formula & space group & case & functional & remark & result \\
\hline
Hf3Cu4Si2 & P-62m & r2SCAN structure & LAK & - & ballistic conductance per area (across the (0001) plane) 0.279 ×10¹⁵ S/m²; ballistic conductance per area (across the (10-10) plane) 0.270 ×10¹⁵ S/m²; ballistic conductance per area (across the (11-20) plane) 0.266 ×10¹⁵ S/m²; ballistic conductance per area (across the (10-11) plane) 0.291 ×10¹⁵ S/m² \\
(001)-oriented monoclinic HfO2 on amorphous SiO2 & - & O atom (bonded to 1 Si at 1.57 Å and 1 Hf at 1.95 Å with an angle of 165°; 2.6 Å from the defect's centre; 0.7 Å into the amorphous SiO2 from the interface) at an O vacancy (charge -2; 1.8 Å into the monoclinic HfO2 from the interface) in a stack & PBEsol ΔSCF on HSE06 geometries & atoms' shifts narrowly missed their lab check; one small model of the interface; includes this model's interface dipole & core-level O 1s binding-energy shift (relative to the mean line inside the monoclinic HfO2 without the defect) -0.60 eV; initial-state part of the O 1s shift (relative to the mean line inside the monoclinic HfO2 without the defect) -1.29 eV; final-state (screening) part of the O 1s shift (relative to the mean line inside the monoclinic HfO2 without the defect) 0.69 eV \\